Crystal & Method & Remark & Result \\
\hline
Σ7 (312) twin boundary in B20 CoSi & DFT-PBEsol & not checked against measurements & grain-boundary energy, γGB 1.266 J/m2 \\
hcp Ru bicrystal boundary of symmetric tilt type, GB plane (33-64), tilt axis [1-100] & DFT-r2SCAN & this method missed its lab check; a lower structure may exist; may depend on the cell's size & grain-boundary energy γGB 2.14 J/m2; excess volume per unit interface area 0.24 Å \\
the asymmetric 44.4° grain boundary (1 -11 5)/(-1 -1 1) (Σ21) in bcc W & DFT-r2SCAN & not checked against measurements & grain-boundary energy γGB 2.82 J/m2 \\
asymmetric 43.1° grain boundary (3 -15 5)/(13 -9 3) (Σ37) in fcc Ir & DFT-r2SCAN & not checked against measurements & grain-boundary energy γGB 1.87 J/m2 \\
Σ99 (557)[1-10] symmetric tilt grain boundary in diamond-cubic Ge & DFT-r2SCAN & not checked against measurements; a lower structure may exist; may depend on the cell's size & grain-boundary energy, γGB 0.416 J/m2; interfacial excess volume per unit area 0.26 Å \\
the Σ5 (210)[001] symmetric tilt grain boundary in fcc Al & DFT-r2SCAN & this method missed its lab check & grain-boundary energy γGB 0.65 J/m2; excess volume per unit interface area 0.49 Å \\
the (-201) twin boundary in β-Ga2O3 & DFT-r2SCAN & not checked against measurements & grain-boundary energy, γGB 0.253 J/m2; interfacial excess volume per unit area 0.02 Å \\
Σ5 (001) twist grain boundary in bcc Mo & DFT-r2SCAN & this method missed its lab check & grain-boundary energy γGB 2.285 J/m2; excess volume per unit interface area 0.18 Å \\
the Σ13 (510)[001] symmetric tilt grain boundary in bcc Nb & DFT-PBEsol & the same calculation in r2SCAN missed its lab check & grain-boundary energy, γGB 1.162 J/m2 \\
(22-43) twin in TaN (WC prototype) & DFT-r2SCAN & not checked against measurements & grain-boundary energy, γGB 3.346 J/m2; interfacial excess volume per unit area 0.80 Å \\
Σ3 [1-10] asymmetric tilt grain boundary with (55-7)/(-1-13) boundary planes in fcc Au & RPBE & the same calculation in r2SCAN missed its lab check; a lower structure may exist; may depend on the cell's size & grain-boundary energy, γGB 0.223 J/m2 \\
the Σ41 (540)[001] symmetric tilt grain boundary in CsCl-type RuAl & DFT-r2SCAN & not checked against measurements; a lower structure may exist; may depend on the cell's size & grain-boundary energy γGB 1.415 J/m2; excess volume per unit interface area 0.26 Å \\